Ni on Hf's site in monoclinic HfO2 [P21/c] (net spin 1 μB at charge +1 and 2 μB at charge 0) was studied in r2SCAN (remark: the same atoms are lower as another defect; the spin is unsure; a lower electronic state was found; such energies were too low in their lab check), where its vertical emission energy if radiative (electron capture at charge +1) equals 3.16 eV.